Calculations on a neutral tantalum antisite on the vanadium site (Ta_V) in Ta₃VN₄ (P-6m2, #187) (32-atom supercell, elemental reference states) with DFT-r2SCAN yield a formation energy of -0.30 eV.
With DFT-r2SCAN, we obtain for a neutral arsenic vacancy defect (v_As) in Rh₂AsBi (P2₁/c, #14) (32-atom supercell, elemental reference states) a formation energy of 2.50 eV.
With DFT-PBEsol, we obtain for the (010) surface of PtSeTe (P21/m) (3.9 Å film) an electron work function of 4.34 eV.
With DFT-r2SCAN, we obtain for the (111) L12 AgCu₃ surface (Pm-3m, #221) (8.6 Å thick film) a surface formation energy of 1.25 J m⁻².
With r2SCAN+D3(BJ), we obtain for tin incorporated on the tantalum sublattice (Sn_Ta) (site 1 of 2) in 4Hc-TaSe₂ (sublattice concentration 1/12) an electronic density of states near the Fermi level (within about 0.4 eV) of 0.608 states/eV per atom.
With DFT-r2SCAN, we obtain for SnPt₁₁Al₄ (Pm, #6) (pair in the close arrangement) a shortest Sn–Sn distance of 3.091 Å.
With r2SCAN-L, we obtain for Cr₂Pd₅Pt (I4/mmm, #139) (remark: not the ground state) a magnetic moment per atom of 0.72 μB per atom.
Calculations on NiAuIn₄ (P4/mmm, #123) with AM05 yield an electronic density of states near the Fermi level (within about 0.2 eV) of 0.369 states/eV per atom.
With DFT-r2SCAN, we obtain for HfZr₃Bi₄ (Pmmn, #59) an electronic density of states near the Fermi level (within about 0.4 eV) of 0.546 states/eV per atom.
Calculations on a neutral barium vacancy defect (v_Ba) (site 1 of 2) in Ba₃AlSn₂O₉ (P-3m1, #164) (30-atom supercell, elemental reference states) with DFT-HSE06 (remark: doubtful: it includes the strain energy of another functional's geometry) yield a formation energy of 11.15 eV.
Calculations on the (100) YScInN₃ surface (P4/nmm, #129) (9.9 Å thick film) with DFT-r2SCAN yield a surface formation energy of 2.11 J m⁻².
With DFT-HSE06, we obtain for a neutral zinc vacancy defect (v_Zn) in Hf₂Fe₂Zn (P4/mbm, #127) (30-atom supercell, elemental reference states) (remark: doubtful: it includes the strain energy of another functional's geometry) a formation energy of 2.25 eV.
With DFT-HSE06, we obtain for the (11-20) surface of MgBeZnTe3 (P3m1) (10.6 Å film) a calculated smallest valence-to-conduction band gap at the same k-point of 2.964 eV.
Calculations on nitrogen incorporated on the oxygen sublattice (N_O) (2-fold site) in CaP₂O₄H₄ (C2/c, #15) (sublattice concentration 1/16) with DFT-r2SCAN yield a total magnetic moment per cell of 1 Bohr magnetons and a maximum site-projected spin moment of 0.554 Bohr magnetons.
Calculations on the (100) GaAl₄PSb₄ surface (Imm2, #44) (4.3 Å thick film) with DFT-PBEsol yield a surface formation energy of 0.53 J m⁻².
With HISS, we obtain for Sc4NbCo5 (P4/mmm) a magnetic moment per atom of 0.24 μB per atom.